Computed values

crystal & symmetry & case & functional & remark & result \\
\hline
clean Co(0001) surface & - & reaction Ru(tmm)(CO)3 → C7H5O3Ru* + H* (by C-H scission; Ru(tmm)(CO)3 = tricarbonyl(trimethylenemethane)ruthenium) at a full inhibitor layer of acetylacetone (enol) (bound by Hacac → C5H7O2* + ½ H2; 2.7 per nm²), less one molecule per cell,, 1.47 nm² cell & r²SCAN+rVV10 & an unconfirmed saddle; the inhibitors move aside, over an unknown barrier & reacting C···H separation at the transition state 1.66 Å; reacting H···Co separation at the transition state 1.52 Å; reacting C···Co separation at the transition state 1.93 Å \\
an isolated pair of neutral N and Tl atoms & - & lowest electronic state found, relative to the separate atoms & scalar-relativistic MP2 & not checked against measurements; lacks spin-orbit coupling, which matters here & interaction energy at a separation of 0.8 Å 172.0 eV; interaction energy at a separation of 0.9 Å 104.8 eV; interaction energy at a separation of 1 Å 64.32 eV; interaction energy at a separation of 1.1 Å 39.19 eV; interaction energy at a separation of 1.2 Å 23.37 eV; interaction energy at a separation of 1.3 Å 13.43 eV \\
the gas-phase ligand exchange SiH2I2 + BH3 → SiH3I + BH2I & - & - & transition-state theory with Eckart tunneling on CCSD(T)//ωB97X-D3(BJ) & not checked against measurements; its basis overbinds saddles with such heavy atoms, so the barrier is probably too low & log₁₀[k∞(100 °C)/(cm³ molec⁻¹ s⁻¹)] -20.3; log₁₀[k∞(200 °C)/(cm³ molec⁻¹ s⁻¹)] -18.8; log₁₀[k∞(300 °C)/(cm³ molec⁻¹ s⁻¹)] -17.8; log₁₀[k∞(400 °C)/(cm³ molec⁻¹ s⁻¹)] -17.1 \\
zinc indium gallium oxide ZnInGaO₄ & R3m, #160 & gold dopant on an indium site (Au_In) & r²SCAN with HSE06 band edges & - & q_max (stable charge states) 2 e; lowest stable net charge -1 e \\
isolated neutral Cl–Kr diatomic system & - & lowest electronic state found, relative to the separate atoms & scalar-relativistic CCSD(T) & not checked against measurements & interaction energy at a separation of 0.4 Å 2240.3 eV; interaction energy at a separation of 0.45 Å 1650.3 eV; interaction energy at a separation of 0.5 Å 1205.2 eV; interaction energy at a separation of 0.6 Å 679.3 eV; interaction energy at a separation of 0.7 Å 420.5 eV; interaction energy at a separation of 0.8 Å 277.0 eV \\
CH₃N(C)CH₂CH₂N(CH)CH₃ adsorbate on the Al/Co-terminated CoAl(110) facet & - & - & rev-vdW-DF2 & this method missed its lab check & ΔEf (vs. CH₄(g), NH₃(g), H₂(g)) 5.18 eV \\
gaseous ScCp2(nPr) & - & - & PBE0-D3(BJ) & - & molecular dipole 0.70 D; orbital energy of the HOMO -5.84 eV; calculated E_gap (HOMO-LUMO) 4.77 eV; ZPE correction to the electronic energy 685.0 kJ mol⁻¹; standard-state entropy at 298 K 492 J/(mol K); ω of the strongest IR band (harmonic) 804 cm-1 \\
gaseous AsH3 & - & name: arsine & PBE0-D3(BJ)//ωB97X-D3(BJ) & - & vertical ionization energy 10.40 eV; adiabatic IP 9.70 eV \\